DFT results

Within rev-vdW-DF2, the dissociation of adsorbed BF into adsorbed B and F on Pt(111) is found to have a B-F distance in the transition state (breaking bond) of 2.46 Å, a magnitude of the transition state's imaginary frequency (rigid slab) of 87 cm-1, a net Bader charge on the adsorbate in the transition state of 0.32 e and a zero-point correction to the forward barrier of -0.03 eV.